DFT results

When β-manganese monoselenide is calculated with r2SCAN meta-GGA, the in-plane strain for the best match to the Fe(001) substrate without symmetry breaking is 1.9 %, the smallest commensurate supercell area on Fe(001) with at most 2% strain is 16 Å², the lattice mismatch strain with Fe(001) for the best simple match that retains symmetry is 1.9 % and the lattice mismatch strain with Fe(001) at the best simple match is 1.9 %.
When manganomanganic oxide (space group I4₁/amd, No. 141) is calculated with r²SCAN+U, the in-plane strain for the best match to the Fe(001) substrate without symmetry breaking is 0.8 %.
When Mn₄Ru₂TlTe₂ (space group P4/nmm, No. 129) is calculated with r2SCAN meta-GGA, the in-plane strain for the best match to the Fe(001) substrate without symmetry breaking is 0.3 %, the smallest commensurate supercell area on Fe(001) with at most 2% strain is 16 Å² and the lattice mismatch strain with Fe(001) at the best simple match is 0.3 %.
We ran r2SCAN meta-GGA on CoMnSe₂ (space group I4̄2d, No. 122) and found that its in-plane strain for the best match to the Fe(001) substrate without symmetry breaking is 0.9 %, its smallest commensurate supercell area on Fe(001) with at most 2% strain is 33 Å², its lattice mismatch strain with Fe(001) for the best simple match that retains symmetry is 0.9 % and its lattice mismatch strain with Fe(001) at the best simple match is 0.9 %.
When Mn₃SiH (space group P4mm, No. 99) is calculated with r2SCAN meta-GGA, the in-plane strain for the best match to the Fe(001) substrate without symmetry breaking is 11.3 %, the smallest commensurate supercell area on Fe(001) with at most 2% strain is 66 Å², the lattice mismatch strain with Fe(001) for the best simple match that retains symmetry is 11.3 % and the lattice mismatch strain with Fe(001) at the best simple match is 6.1 %.
When high-temperature tetragonal La₂NiO₄ is calculated with r2SCAN meta-GGA, the in-plane strain for the best match to the Fe(001) substrate without symmetry breaking is 4.6 %, the smallest commensurate supercell area on Fe(001) with at most 2% strain is 74 Å², the lattice mismatch strain with Fe(001) for the best simple match that retains symmetry is 4.6 % and the lattice mismatch strain with Fe(001) at the best simple match is 4.6 %.